First-principles data

Within r²SCAN ΔSCF on r²SCAN+rVV10 geometries, a surface Zn atom (bonded to 3 O, and to Cl of the adsorbate; 1.3 Å below the adsorbate-free surface's top heavy atom) beside reacted SiHCl3 (split into Cl2HSi (on O) and Cl (on Zn)) on (0001) face of wurtzite-structure ZnO after hydroxylation, carrying 5.6 OH bridges per nm² (coverage 0.92 per nm²) (remark: its lab check passed, but had no case like this; the slab has an unscreened polarization field; other products may be lower) is found to have a Zn 2p3/2 core-level shift from the substrate line (final-state part only) of 0.05 eV.